HISS gives interstitial H near the interface of Al2O3 on cation-terminated In0.5Ga0.5As(001) (7.3 Å into the In0.5Ga0.5As from interface 1, the upper cation-terminated (001) face of In0.5Ga0.5As against Al2O3, bonded to 1 As at charge +1, bonded to 1 Ga at charge -1) (remark: one site in one model; a metastable level in HSE06; the same calculation in HSE06 missed its lab check) a thermodynamic charge-state transition energy (0/-1) from the valence band top of In0.5Ga0.5As of 0.67 eV.
r²SCAN predicts that interstitial H near the interface of pseudomorphic In0.5Ga0.5As on InP(001) (1.1 Å into the InP from interface 1, bonded to 1 P at charge +1, bonded to 2 In at charge -1) (remark: one site in one model; one charge is only metastable; the same calculation in HSE06 missed its lab check) has a thermodynamic charge-state transition energy (0/-1) from the valence band top of In0.5Ga0.5As of 0.28 eV.